Simulation summary

| crystal | system | theory | remark | energy relative to the polar Pca21 film [meV per formula unit] |
|---|---|---|---|---|
| antipolar Pbca phase of HfO2 with Y substituted on 6.25% of the cation sites and 1.56% of the O sites vacant for charge compensation | clamped to the polar phase's (111) plane at -1% biaxial strain, in its own lowest orientation, one quasi-random Hf30Y2O63 cell | r2SCAN+rVV10 | not checked against measurements | -15.7 |
| vacancy-compensated Y-doped Pca2₁ Hf0.5Zr0.5O2, Y on 12.5% of cation sites and vacancies on 3.12% of O sites | clamped to the polar phase's (111) plane at -2% biaxial strain, in its own lowest orientation, one quasi-random Hf14Zr14Y4O62 cell | DFT (LDA) | not checked against measurements | -0.4 |